Calculations on CaSrHf2O6 (calcium strontium hafnium oxide) (P4/mmm) with HSE06@PBE yield a theoretical band gap of 5.57 eV.

With rev-vdW-DF2, we obtain for TiNbAlC (P-6m2) (+1.6% biaxial strain in the (0001) plane) a volume of 14.4 Å³/atom.